First-principles data

With r²SCAN+U, we obtain for the (010) surface of AuWSbO6 in C2/c (on: cation) (remark: with the NH3 split) a NH3 adsorption energy at a metal or metalloid cation site of -2.61 eV and a cation-site adsorption energy of H2O relative to that of NH3 of 1.25 eV.
With r²SCAN+U, we obtain for WO3(100) surface in P213, No. 198 (on: cation) a NH3 adsorption energy at a metal or metalloid cation site of -1.58 eV.
Calculations on Ga2SiO5(110) surface in Pnnm, No. 58 (on: cation) with DFT-r2SCAN yield a NH3 adsorption energy at a metal or metalloid cation site of -1.56 eV.
Calculations on the (101) surface of Sr5Ga6O14 in P21/c with DFT-r2SCAN (remark: with the NH3 split) yield a NH3 adsorption energy at a metal or metalloid cation site of -1.66 eV.
With DFT-r2SCAN, we obtain for Cu2O(111) surface in Pn-3m, No. 224 (on: cation) a NH3 adsorption energy at a metal or metalloid cation site of -1.47 eV.
With r²SCAN+U, we obtain for IrNi16LiO18(11-24) surface in P312, No. 149 (on: cation) a NH3 adsorption energy at a metal or metalloid cation site of -1.85 eV.
Calculations on the (001) surface of Al8SnO14 in C2/m (on: cation) with DFT-r2SCAN yield a NH3 adsorption energy at a metal or metalloid cation site of -1.86 eV.
With DFT-r2SCAN, we obtain for the (110) surface of MnGeO4 in Cmmm (on: cation) a NH3 adsorption energy at a metal or metalloid cation site of -1.40 eV.
Calculations on CaTiB2O6(10-14) surface in R-3, No. 148 (on: cation) with DFT-r2SCAN yield a NH3 adsorption energy at a metal or metalloid cation site of -1.20 eV.
Calculations on ilmenite-type TiNiO3(01-12) surface (on: cation) with r²SCAN+U yield a NH3 adsorption energy at a metal or metalloid cation site of -1.37 eV.
With DFT-r2SCAN, we obtain for V3SrO9(010) surface in C2221, No. 20 (remark: with the NH3 split) a NH3 adsorption energy at a metal or metalloid cation site of -1.07 eV and a cation-site adsorption energy of H2O relative to that of NH3 of 0.22 eV.
With r²SCAN+U, we obtain for MoZnO4(100) surface in I-4, No. 82 (on: cation) a NH3 adsorption energy at a metal or metalloid cation site of -1.21 eV.